Calculated properties

Within r²SCAN+SOC, the point defect Zn<sub>Ga</sub> in Ta<sub>5</sub>GaSi<sub>2</sub> [Fmmm] (1-in-4 replacement) is found to have an electronic density of states near the Fermi level (within about 0.4 eV) of 0.256 states/eV per atom. The point defect V<sub>Zn</sub><sup>0</sup> in RhZnSb [F-43m] (24-atom host supercell) was studied in r2SCAN, where its electronic density of states near the Fermi level (within about 0.4 eV) equals 0.522 states/eV per atom. Nb-site vanadium in Cu<sub>3</sub>Nb<sub>2</sub>O<sub>8</sub> [P-1] (1-in-4 replacement) was studied in PBEsol (remark: not the ground state; doubtful), where its electronic density of states near the Fermi level (within about 0.4 eV) equals 0.327 states/eV per atom, its spin polarisation of the electronic states near the Fermi level equals -9.18 % and its net spin magnetic moment per cell equals 4.914 μ_B. Within BLYP, the point defect Bi<sub>W</sub> in Nb<sub>3</sub>WMo<sub>4</sub> [P4/mmm] (1-in-4 replacement) is found to have an electronic density of states near the Fermi level (within about 0.4 eV) of 0.706 states/eV per atom. MoVS3Se [P3m1] was studied in HSE06+D3(BJ), where its electronic density of states near the Fermi level (within about 0.4 eV) equals 0.042 states/eV per atom, its spin polarisation of the electronic states near the Fermi level equals 47.10 % and its largest single-site spin moment (m<sub>max</sub>) equals 1.123 μ_B. Within BEEF-vdW, YPd<sub>2</sub>Cu [Fmmm] is found to have an electronic density of states near the Fermi level (within about 0.4 eV) of 0.308 states/eV per atom. Within optB88-vdW, the point defect O<sub>i</sub><sup>0</sup> in HfNb<sub>2</sub>IrO<sub>8</sub> [Cmmm] (24-atom host supercell) is found to have an electronic density of states near the Fermi level (within about 0.4 eV) of 0.093 states/eV per atom. Within r²SCAN+rVV10, Ti<sub>2</sub>SiGe<sub>3</sub> [C222] is found to have an electronic density of states near the Fermi level (within about 0.4 eV) of 0.363 states/eV per atom. Cu substituting for Mg (12-fold site) in Mg6ZnIn2 [P-62m] (1 in 18) was studied in r²SCAN+SOC, where its electronic density of states near the Fermi level (within about 0.4 eV) equals 0.365 states/eV per atom. The point defect Ag<sub>La</sub><sup>0</sup> in MgLaAgSi<sub>2</sub> [I-4m2] (25-atom host supercell) was studied in optB88-vdW, where its electronic density of states near the Fermi level (within about 0.4 eV) equals 0.334 states/eV per atom. The point defect V<sub>C</sub><sup>0</sup> in Nb<sub>4</sub>InGaC<sub>2</sub> [P-6m2] (32-atom host supercell) was studied in r²SCAN+SOC, where its electronic density of states near the Fermi level (within about 0.4 eV) equals 0.462 states/eV per atom. The point defect Cu<sub>Ag</sub> in CsAgF<sub>3</sub> [C2/m] (1-in-6 replacement) was studied in PBEsol, where its electronic density of states near the Fermi level (within about 0.4 eV) equals 0.256 states/eV per atom, its spin polarisation of the electronic states near the Fermi level equals 3.58 % and its net spin magnetic moment per cell equals 0.104 μ_B.